Calculated properties

## Al3IrRu2Sc3(10-10) (space group P-62m, No. 189), film thickness 17.6 Å
DFT-PBEsol results
density of states within about 0.2 eV of the Fermi level: 0.567 states/eV per atom

## CuNbSn(0 1 0) (space group Pnma, No. 62), film thickness 3.9 Å
DFT-PBEsol results
density of states within about 0.2 eV of the Fermi level: 0.672 states/eV per atom

## Bi4Sc5Sn(1 1 0) (space group I4/m, No. 87), film thickness 6.6 Å
DFT-PBEsol results
density of states within about 0.2 eV of the Fermi level: 0.609 states/eV per atom

## Cr2Mn3Al (space group P4/mmm)
DFT-PBEsol results
density of states within about 0.2 eV of the Fermi level: 0.701 states/eV per atom

## RuNi5 (space group Pmmn), (010) surface, 7.5 Å film
DFT-r2SCAN results
density of states within about 0.2 eV of the Fermi level: 0.940 states/eV per atom
spin polarisation near the Fermi level: -52.92 %
largest spin moment on one atom: 1.498 μB

## AlCoTi (space group P-62m, No. 189)
DFT-r2SCAN results
density of states within about 0.2 eV of the Fermi level: 0.530 states/eV per atom
spin polarisation near the Fermi level: 5.24 %
largest spin moment on one atom: 0.543 μB

## Nb2W5(10-11) (space group R-3m, No. 166), film thickness 7.6 Å
DFT-PBEsol results
density of states within about 0.2 eV of the Fermi level: 0.908 states/eV per atom

## MAX-phase CGaV2(10-10), film thickness 10.0 Å
DFT-HSE06 results
density of states within about 0.2 eV of the Fermi level: 0.456 states/eV per atom

## W5Mo4 (space group C2/m), (100) surface, 9.4 Å film
DFT-r2SCAN results
density of states within about 0.2 eV of the Fermi level: 1.037 states/eV per atom

## BaZn2(1 1 0) (space group Imma, No. 74), film thickness 10.5 Å
DFT-PBEsol results
density of states within about 0.2 eV of the Fermi level: 0.665 states/eV per atom

## Sb5Sc4Ti, film with its surfaces parallel to the (001) planes, ~14 Å thick ({100} of the parent cubic lattice), outermost Sc replaced by Zr
v2-sregTM results
density of states within about 0.2 eV of the Fermi level: 0.693 states/eV per atom

## Ni2Ta3 (space group I4/mmm, No. 139)
r2SCAN+rVV10 results
density of states within about 0.2 eV of the Fermi level: 0.692 states/eV per atom

## YRuSn2 (space group Cmcm), (001) surface, 7.4 Å film
MS0 results
density of states within about 0.2 eV of the Fermi level: 0.570 states/eV per atom

## SSb2Sc3(11-20) (space group P-3m1, No. 164), film thickness 5.9 Å
DFT (LDA) results
density of states within about 0.2 eV of the Fermi level: 0.531 states/eV per atom

## Fe2Pt3Ni (space group P4/mmm), (110) surface, 7.6 Å film
vdW-DF-C09 results
density of states within about 0.2 eV of the Fermi level: 1.281 states/eV per atom
spin polarisation near the Fermi level: -56.05 %
largest spin moment on one atom: 3.224 μB

## Cu2Ga2MgSc (space group P-3m1, No. 164)
r2SCAN+D3(BJ) results
density of states within about 0.2 eV of the Fermi level: 0.396 states/eV per atom

## C6Nb5Ti(0 1 0) (space group C2/m, No. 12), film thickness 14.1 Å
BEEF-vdW results
density of states within about 0.2 eV of the Fermi level: 0.382 states/eV per atom

## ordered Zr0.5Ti0.5Si0.5Ge0.5(0 1 0) (space group Pm, No. 6), film thickness 12.9 Å
DFT-HSE06 results
density of states within about 0.2 eV of the Fermi level: 0.305 states/eV per atom

## Sn3BiTe4 (space group R-3m)
DFT (LDA) results
density of states within about 0.2 eV of the Fermi level: 0.558 states/eV per atom

## AlNi2Pt6(0 0 1) (space group C2/m, No. 12), film thickness 7.7 Å
DFT-PBEsol results
density of states within about 0.2 eV of the Fermi level: 1.344 states/eV per atom
largest spin moment on one atom: 0.000 μB
spin polarisation near the Fermi level: -13.56 %

## In4Pd(1 0 1) (space group P4/nbm, No. 125), film thickness 8.5 Å
DFT (LDA) results
density of states within about 0.2 eV of the Fermi level: 0.488 states/eV per atom

## PtRh2Ru(1 0 0) (space group I-4m2, No. 119), film thickness 3.8 Å
DFT-PBEsol results
density of states within about 0.2 eV of the Fermi level: 1.921 states/eV per atom

## Mg6In2N (space group Fm-3m), (111) surface, 5.1 Å film
DFT-PBEsol results
remark: doubtful
density of states within about 0.2 eV of the Fermi level: 0.492 states/eV per atom

## C3Nb2Zr2(11-20) (space group R-3m, No. 166), film thickness 8.0 Å
DFT (LDA) results
density of states within about 0.2 eV of the Fermi level: 0.649 states/eV per atom

## ordered Hf0.5Ti0.5NbO4(1 0 0) (space group Cmm2, No. 35), film thickness 10.1 Å
r2SCAN+D3(BJ) results
density of states within about 0.2 eV of the Fermi level: 0.210 states/eV per atom
spin polarisation near the Fermi level: 43.28 %
largest spin moment on one atom: 0.555 μB

## CaIrNiP2(1 0 0) (space group I-4m2, No. 119), film thickness 3.9 Å
r2SCAN+rVV10 results
density of states within about 0.2 eV of the Fermi level: 0.652 states/eV per atom

## NbTa4Ti2(0 1 0) (space group P-1, No. 2), film thickness 6.1 Å
DFT-HSE06 results
density of states within about 0.2 eV of the Fermi level: 0.793 states/eV per atom

## Ag4Au4Pd(0 0 1) (space group I4/mmm, No. 139), film thickness 8.0 Å
r2SCAN+D3(BJ) results
remark: doubtful: the k-mesh, or the interpolation on it, may be too coarse
density of states within about 0.2 eV of the Fermi level: 0.292 states/eV per atom

## La2SbO2 (space group I4/mmm), (101) surface, 7.7 Å film
OFR2 results
remark: doubtful: the cells may differ in a second way, such as a distortion that only some of them made, so their differences needn't come from the stated change
density of states within about 0.2 eV of the Fermi level: 0.264 states/eV per atom

## Ca2In3 (space group Fdd2), (100) surface, 10.8 Å film
DFT-HSE06 results
density of states within about 0.2 eV of the Fermi level: 0.523 states/eV per atom

## Ti5PtZn2 (space group I4/mmm), (100) surface, 9.5 Å film
DFT-r2SCAN results
density of states within about 0.2 eV of the Fermi level: 1.264 states/eV per atom

## Fe2PtTa(1 0 0) (space group I-4m2, No. 119), film thickness 3.7 Å
TASK results
density of states within about 0.2 eV of the Fermi level: 0.638 states/eV per atom
spin polarisation near the Fermi level: -41.37 %
largest spin moment on one atom: 3.225 μB